| Compound | Symmetry | Theory | Remark | Mean electron mass [m_e] |
|---|---|---|---|---|
| CaSnN2 | I-42d | PBEsol+D3(BJ) | doubtful: it relaxed to a cell whose proportions differ from the given one's by over 8% | 0.24 |
| Pb3ZnSTe3 | R3m | mBEEF | - | 0.32 |
| orthorhombic SrMg₂Ti₂O₇ | Imm2, orthorhombic | PBEsol | - | 2.15 |
| monoclinic CaPb₄Se₃S₂ | Cm, monoclinic | PBEsol | doubtful | 0.22 |
| tetragonal TaBiO₅ | P4/n, tetragonal | PBEsol | - | 0.47 |
| trigonal GaAlBP₃ | P3m1, trigonal | r2SCAN | - | 0.43 |
| tetragonal ZnTiN₂ | I4̄2d, tetragonal | GLLB-SC | - | 0.83 |
| trigonal Zn₃SeTe₂ | P3m1, trigonal | r2SCAN | - | 0.13 |